First-principles data

formula  system  functional  remark  result
antiparallel bilayer of CdI2-type ZnBr2 on GaSe midway between AbbA BaC and AbbA CbA stacking  bottom-up stacking notation, uppercase anions, strained into a commensurate 1×1 cell  HSE06-D3(BJ) on r²SCAN+rVV10 geometries  not checked against measurements; sensitive to the layer spacing, which this method didn't relax  ΔE vs. AbbA BaC stacking 14.83 meV per unit cell
bilayer of ZrSSe (S-Zr-Se from the bottom) on GaSe midway between AbbA BaC and AbbA CbA stacking  bottom-up stacking notation, uppercase anions, strained into a commensurate 1×1 cell  optB86b-vdW  not checked against measurements; sensitive to the choice of valence shells  ΔE vs. AbbA BaC stacking 5.91 meV per unit cell; interlayer distance between facing atomic planes 3.193 Å